First-principles data

We ran HSE on Si on C's site near the interface of nitrided SiO2 on the polar faces of 4H-SiC (5.8 Å into the 4H-SiC from interface 2, the C face, (000-1), of 4H-SiC against nitrided SiO2, at a site bonded to 4 Si) (remark: one site in one model; one charge is only metastable; this method missed its lab check) and found that its ε(+2/+1) − E_VBM, 4H-SiC is -0.24 eV, its (+2/+1) level below EC of 4H-SiC is 3.37 eV, its (+2/+1) charge transition level above the VBM of amorphous SiO₂ is 2.10 eV and its E_CBM(a-SiO₂) − ε(+2/+1) is 5.37 eV.